Simulation summary

We ran detailed balance with unit sticking on rev-vdW-DF2 on adsorbed SiHF3 on Pt(111) (remark: this method missed its lab check on binding energies; some starts fell apart, so it may be short-lived) and found that its log10 of the desorption rate constant in s⁻¹ (200 °C) is 13.3, its log10 of the desorption rate constant in s⁻¹ (300 °C) is 13.5 and its log10 of the desorption rate constant in s⁻¹ (400 °C) is 13.6.
When Al(hfac)(CH3)2 adsorbed on Al/Cu-terminated θ-CuAl2(101) (hfac: hexafluoroacetylacetonate) is calculated with detailed balance with unit sticking on r2SCAN+rVV10//rev-vdW-DF2 (remark: the same calculation in rev-vdW-DF2 missed its lab check on binding energies; some starts fell apart, so it may be short-lived), the log10 of the desorption rate constant in s⁻¹ (200 °C) is -1.1, the log10 of the desorption rate constant in s⁻¹ (300 °C) is 2.6 and the log10 of the desorption rate constant in s⁻¹ (400 °C) is 5.2.
When AlI3 adsorbed on Al-terminated NiAl(100) is calculated with detailed balance with unit sticking on optB88-vdW//rev-vdW-DF2 (remark: the same calculation in rev-vdW-DF2 missed its lab check on binding energies; some starts fell apart, so it may be short-lived), the log10 of the desorption rate constant in s⁻¹ (200 °C) is -16.6, the log10 of the desorption rate constant in s⁻¹ (300 °C) is -10.9 and the log10 of the desorption rate constant in s⁻¹ (400 °C) is -6.9.
We ran detailed balance with unit sticking on rev-vdW-DF2 on Al(C2H5)2F adsorbed on Al-terminated D023-ZrAl3(110) (remark: this method missed its lab check on binding energies; some starts fell apart, so it may be short-lived) and found that its log10 of the desorption rate constant in s⁻¹ (200 °C) is 1.0, its log10 of the desorption rate constant in s⁻¹ (300 °C) is 4.0 and its log10 of the desorption rate constant in s⁻¹ (400 °C) is 6.1.